Calculations on a N_C-Fᵢ pair in 4H-SiC (4H polytype, charge +1, spin 1/2, on the quasi-cubic site of C, about Cs symmetry, nucleus: Si with 4 C at 1.87 to 1.88 Å, 3.94 Å from the atom with the most spin, mean of 2 alike) with PBEsol on HSE06 geometries (remark: this charge is never the stable one; rough, as it's sensitive to the k-mesh; the isotropic part lacks core polarization) yield a ²⁹Si isotropic hyperfine coupling constant of -4.86 MHz and an A_dip(²⁹Si) (A∥ = A_iso + 2A_dip) of -1.35 MHz.

With DD-PBE0 on HSE06 geometries, we obtain for In on Si's site next to Sn on Si's site in diamond cubic Si (Fd-3m) (charge 0, spin 1/2, about C3v symmetry, nucleus: Si with 4 Si at 2.35 to 2.36 Å, 5.86 Å from the atom with the most spin, mean of 3 alike) (remark: the isotropic part lacks core polarization) a ²⁹Si isotropic hyperfine coupling constant of -5.91 MHz and an A_dip(²⁹Si) (A∥ = A_iso + 2A_dip) of -2.05 MHz.